DFT results

BEEF-vdW run on Tl₂HgBr₄ [No. 12], (001)-oriented surface, film 14.8 angstroms in thickness (remark: doubtful: it includes the strain energy of another functional's geometry) finished: γ_surf = 0.09 J m-2
r2SCAN run on MnAl6Si2 [P-62m], (10-10) surface, 11.8 Å film (remark: doubtful) finished: N(E) within ~0.2 eV of E_F = 0.323 states/eV per atom